DFT results

Formula  Space group  System  Theory  Remark  Result
gas-phase dissociative ionization e⁻ + TiCp(NH2) → Ti(NH2)⁺ + Cp + 2 e⁻  -  -  B2GP-PLYP-D3(BJ)//ωB97X-D3(BJ)  not checked against measurements  reaction threshold energy from thermochemistry at 0 K 10.73 eV
a-InZnO (In:Zn = 1:3)  -  O atom (neighbours Zn at 1.88 Å (which has 4 O), Zn at 2.02 Å (5 O), Zn at 2.06 Å (4 O), In at 2.32 Å (4 O); 3.4 Å from the defect) at an O vacancy (charge 0; the missing O was bonded to 1 In and 3 Zn; nearest metals Zn at 1.7 Å, In at 1.9 Å, Zn at 1.9 Å, Zn at 2.2 Å and Zn at 3.0 Å), 1 eV broadening, energy scale calibrated to ZnO's measured peak  r2SCAN with a full core hole  not checked against measurements; a learned potential made the glass; it may ionize in a larger cell  cross section at the 1st of 4 maxima in the O K-edge NEXAFS spectrum 0.79 Mb; oxygen K-edge photoabsorption cross section at peak 2 of 4 0.81 Mb; σ_peak (O K-edge XAS, peak 3 of 4) 0.63 Mb; O K-edge NEXAFS peak height (absolute cross section, 4th of 4 peaks) 0.62 Mb
amorphous form of Ga2O3  -  O atom (bonded to 3 Ga; 3.16 Å from the defect) at an O vacancy holding two H (charge +2; as one H on metal and a hydroxyl; the missing O was bonded to 3 Ga; nearest metals Ga at 1.8 Å, Ga at 1.9 Å, Ga at 2.2 Å, Ga at 2.8 Å and Ga at 2.9 Å)  LAK on r2SCAN geometries  such values missed their lab check; a learned potential made the glass  ¹⁷O quadrupolar coupling constant C_Q 4.67 MHz
Ru vacancy on CsCl-structured RuAl(210) with Al termination  -  ideal cut, lowest-energy termination  GGA-PBEsol  the same calculation in r2SCAN missed its lab check on pure metals' adatoms; uses lower magnetic states in which it wasn't relaxed  Em (∥ [001]) 1.75 eV; Ea of diffusion ∥ [001], formation energy included, stoichiometric crystal at 300 °C 2.25 eV
CH2-bridged OSG (SiCOH) with CH2 at 25% of the bridging sites (modeled as Si32C16O48H32)  -  one Kr atom, at one cell's bottleneck, in a ring of 8 Si, 3 C and 5 O atoms, centred 1.83 Å from the nearest atom of the undisturbed glass, closest contact Kr to H 2.37 Å, at the transition state  r2SCAN+rVV10  the glass is a bond-switching model  Kr Bader charge 0.02 e; greatest distance moved by any atom of the glass 0.94 Å; glass strain energy 0.48 eV
pristine cobalt (0001) substrate  -  surface Co atom (bonded to 9 Co, and to C of the adsorbate; level with the adsorbate-free surface's top heavy atom; one of 3 alike) beside the adsorbed product of the step SiMe3* → SiMe2* + Me* (earlier: SiMe3(NMe2) dissociates at its bond to NMe2), coverage 1.19 per nm²  r2SCAN+rVV10  the product may have lower forms  shortest Co-Co bond distance 2.42 Å; length of the longest cobalt–cobalt bond 2.49 Å; distance from surface Co to the bonded C atom of the adsorbate 2.17 Å
H-terminated Si(110) (one H per surface Si atom)  -  etch step (*Si)(*SiH)SiCl2 → the surface without it + SiCl2(g) (SiCl2 leaving; once the site has reacted with 1 HCl), 1.25 nm² cell  HSE06-D3(BJ)//r2SCAN+rVV10 with a ωB97M-V cluster correction  r2SCAN+rVV10 missed its lab check on barriers  activation energy barrier 1.98 eV; activation energy of the reverse reaction starting from the adsorbed products 0.98 eV
amorphous Si3N4 with 4.3 NH2 and 4.3 NH per 100 Å² of surface  -  reaction N-H* + Ru(tmm)(CO)3 → N-Ru(CO)3(tmm·H)* (Ru(tmm)(CO)3 = tricarbonyl(trimethylenemethane)ruthenium) at a full inhibitor layer of acetic acid (bound by AcOH + NH2* → C2H3O2* + NH3; 4.3 per nm²), 1.16 nm² cell, gas at 10 Pa  transition-state theory on optB88-vdW//r2SCAN+rVV10  not checked against measurements; its edge-sharing tetrahedra may be unusually reactive; one patch of a glass that a learned potential made; other bonds change too; the slab has a lower form; with estimated vibrations  log10 of the forward rate constant from the adsorbed state (s⁻¹) at 250 °C -12.6
gaseous MoCp(OH)  -  name: (cyclopentadienyl)(hydroxo)molybdenum  CCSD(T)//ωB97X-D3(BJ)  not checked against measurements; spin-contaminated  EA_v 0.41 eV
V_OH defect (one H inside an O vacancy) in a-In-Ga-Zn-O with In:Ga:Zn = 3:1:1  -  charge +1, with H bonded to In at 2.02 Å, In at 2.04 Å, In at 2.33 Å, and 2.53 Å from the nearest O  r2SCAN meta-GGA  a learned potential made the glass; this method's wavenumbers just missed their lab check  highest-frequency H vibrational mode (harmonic) 1088 cm⁻¹; Bader charge on H -0.49 e
an isolated pair of neutral Ti and In atoms  -  lowest electronic state found  scalar-relativistic r2SCAN  -  HOMO energy at 0.6 Å -3.87 eV; HOMO energy at 0.7 Å -3.43 eV; HOMO energy at 0.8 Å -2.69 eV; HOMO energy at 0.9 Å -2.57 eV; HOMO energy at 1 Å -2.66 eV; HOMO energy at 1.1 Å -4.02 eV
the aqueous cleavage of the Zr-O bond of Zr(OH)2F-OZr(OH)3 (a cluster model of ZrO2) by HCl  -  3 further explicit waters, etchant at 1 mol/L, its parts already together, a path on which the metal first binds the new group  LC-ωPBE-D3(BJ)/SMD//B3LYP-D4  this method missed its lab check; includes the metal's uptake of water; the metal may hold too few waters; forms with a further bridge, which can be much lower, were left out  ΔGRC relative to isolated reactants (T = 25 °C) -95.0 kJ/mol; relative Gibbs energy of TS1 (Zr-Cl formation, 25 °C, separated reactants taken as zero) -79.4 kJ/mol; intermediate free energy referenced to the free reactants (bond not yet broken, entering group other than water bonded to the metal, 25 °C) -122.9 kJ/mol; Gibbs free energy change ΔG on going from the separated reactants to the second TS (Zr–O scission) at 25 °C -70.1 kJ/mol; free energy of the product complex with respect to the isolated reactants at 25 °C -88.9 kJ/mol
AlMe2Cl adsorbed on bare amorphous HfO2  -  coverage 0.84 per nm², intact  RPBE-D3//r2SCAN+rVV10  not checked against measurements; one small patch, and a learned potential made the glass  adsorption energy relative to ½ [AlMe2Cl]2 -2.12 eV
Mo(110) with one threefold-site O atom per two top-layer Mo atoms (2×1 periodicity)  -  C atom (bonded to 2 H, C and S) of intact adsorbed EtSH, coverage 0.89 per nm²  r2SCAN ΔSCF on r2SCAN+rVV10 geometries  not checked against measurements; at best metastable, as a reacted form is lower  core-level C 1s binding-energy shift (relative to C bonded to 2 H, C and S in gaseous EtSH, after adding the adsorbate-free surface's work function) -1.00 eV; initial-state part of the C 1s shift (relative to C bonded to 2 H, C and S in gaseous EtSH, after adding the adsorbate-free surface's work function) 1.63 eV; final-state (screening) part of the C 1s shift (relative to C bonded to 2 H, C and S in gaseous EtSH, after adding the adsorbate-free surface's work function) -2.63 eV
the gas-phase reaction Ru(Me-amd)2(CO)2 + NH3 → Ru(NH2)(Me-amd)(CO)2 + HMe-amd  -  Me-amd: N,N'-dimethylacetamidinato  ωB97M(2)//PBE0-D3(BJ)  not checked against measurements; the saddle lies below the separated products; the reactants first form a complex; the barrier from the reactants' complex may be much higher  single-step enthalpy barrier at 298 K from separated reactants -11.0 kJ/mol
bare monoclinic ZrO2(-111)  -  ordered monolayer of the carboxylic acid C9H18O2 (R-COOH → RCOO* + H*, R = octyl, H* on a surface anion), 4.51 molecules per nm², 2 per cell  optB88-vdW on rev-vdW-DF2 geometries  not checked against measurements  monolayer formation energy per molecule from the uncoated substrate and the vapor (negative values favorable) -2.88 eV
gaseous HfCpBr  -  name: bromo(cyclopentadienyl)hafnium  B2GP-PLYP-D3(BJ)//ωB97X-D3(BJ)  a ground state's spin is unsure  Eel(S = 1) − Eel(S = 0) 0.09 eV
a-InGaO (In:Ga = 1:5)  -  O atom (neighbours Ga at 1.84 Å (which has 5 O), Ga at 1.86 Å (4 O), Ga at 2.06 Å (5 O); 2.51 Å from the defect) at interstitial H (charge -1; as H on metal; nearest metals Ga at 1.6 Å, Ga at 2.6 Å, Ga at 3.1 Å, Ga at 3.2 Å and Ga at 3.3 Å)  r2SCAN ΔSCF  not checked against measurements; a learned potential made the glass; usually not the lowest form at this charge; without the cell's charged background, about 0.2 eV higher per unit of positive charge  O 1s core-level binding energy shift relative to the O average in the defect-free film -0.16 eV
3C-SiC  F-43m  interstitial Ti  r2SCAN meta-GGA  -  r_min(Ti–C), charge state q = +3 1.94 Å
amorphous InGaZn4O7 with an amorphous Al2O3 overlayer  -  O atom (bonded to 2 Al at 1.84 to 1.85 Å and 1 In at 2.13 Å; 3.7 Å from the defect's centre; 1.6 Å into the amorphous Al2O3 from the interface) at an O vacancy with added 2 H (charge +4; 0.3 Å into the amorphous InGaZn4O7 from the interface) in a stack  HSE06 hybrid DFT  one small model of the interface; includes a wider rearrangement of the stack; atoms move off their sites; the passivant doesn't stay bonded at the defect  ground-state IAO charge of O -0.87 e
the aqueous equilibrium [Hf(OH)2(H2O)6]²⁺ + C4H6O6 ⇌ [Hf(C4H4O6)(H2O)6]²⁺ + 2 H2O  -  ligand, in any protonation state: L-tartrate  r2SCAN-D4/SMD//B3LYP-D4 with 12 explicit outer waters  not checked against measurements, and ωB97M-V/SMD's mean absolute error on binding constants is 1.8 log units  log10(Keq) at T = 25 °C 7.5
gaseous CF2BrI  -  name: bromodifluoroiodomethane  ωB97X-D3(BJ)  -  net atomic charge of carbon in the Hirshfeld scheme 0.11 e; Hirshfeld net atomic charge on each fluorine -0.07 e; net atomic charge of bromine in the Hirshfeld scheme -0.01 e; net atomic charge of iodine in the Hirshfeld scheme 0.04 e
Si(OH)3-NH2 + H2O reaction in aqueous solution (Si–N cleavage, silicon nitride cluster model)  -  6 further explicit waters, in pure water, associative path  ωB97M-V/SMD//B3LYP-D4  this method missed its lab check  ΔGRC relative to isolated reactants (T = 25 °C) 9.7 kJ/mol; relative Gibbs energy of TS1 (Si-O formation, 25 °C, separated reactants taken as zero) 36.4 kJ/mol; relative free energy ΔG of the adduct IM1 at 25 °C (separated reactants taken as zero) 32.9 kJ/mol; G(INT2, adduct) − G(separated reactants) at 25 °C 49.6 kJ/mol; ΔG(INT3, adduct) vs. separated reactants at 25 °C -12.0 kJ/mol; Gibbs free energy change at 25 °C on going from the separated reactants to transition state 4 (breaking of the Si-N bond) 1.4 kJ/mol
the aqueous cleavage of the Ge-H bond of GeH2(SiH3)-H (a cluster model of SiGe) by HF2⁻  -  3 further explicit waters, etchant at 1 mol/L, direct path with no adduct  DLPNO-CCSD(T)/CBS//B3LYP-D4 plus ωB97M-V/SMD solvation  this method missed its lab check  ΔGRC relative to isolated reactants (T = 25 °C) 30.4 kJ/mol; relative Gibbs free energy of the TS for Ge–F formation, Ge–H cleavage and H transfer at 25 °C (separated reactants = 0) 147.4 kJ/mol; free energy of the product complex with respect to the isolated reactants at 25 °C 31.3 kJ/mol